DFT results

Co2AlSi2 in P-3m1, substrate: Cu(111)
functional: DFT (r2SCAN)
epitaxial strain on Cu(111) (best simple match): 12.5 %
misfit strain for the best symmetry-preserving match to Cu(111): 12.5 %
in-plane strain for the best simple symmetry-conserving match to the copper (111) substrate: 12.5 %
minimum matching area on Cu(111) within 2% lattice mismatch: 39 Å²